r2SCAN predicts that a Ga atom (bonded to 4 O; 2.87 Å from the defect) at an O vacancy holding one H (charge -1; as H on metal; the missing O was bonded to 3 Ga; nearest metals Ga at 1.6 Å, In at 2.2 Å, Ga at 2.3 Å, Ga at 2.9 Å and Ga at 3.4 Å) in non-crystalline In-Ga oxide of metal composition In:Ga = 1:2 (remark: such values missed their lab check; a learned potential made the glass; metals trap two of the electrons, and in HSE06 such forms are almost never as stable as charge +1; the sign means little, as η is near 1) has a quadrupole coupling C_Q of ⁷¹Ga of -14.8 MHz and a field-gradient asymmetry η of 0.99.

r2SCAN predicts that a Ga atom (bonded to 5 O; to 4 O without the defect; 2.67 Å from the defect) at interstitial H (charge -1; as a hydroxyl; nearest metals Ga at 2.4 Å, Ga at 2.7 Å, Ga at 2.7 Å, Zn at 2.7 Å and Zn at 2.7 Å) in amorphous In-Ga-Zn oxide (In:Ga:Zn = 1:3:2) (remark: such values missed their lab check; a learned potential made the glass; metals trap two of the electrons, and in HSE06 such forms are almost never as stable as charge +1; includes a lasting rearrangement of the glass) has a quadrupole coupling C_Q of ⁷¹Ga of 18.9 MHz and a field-gradient asymmetry η of 0.85.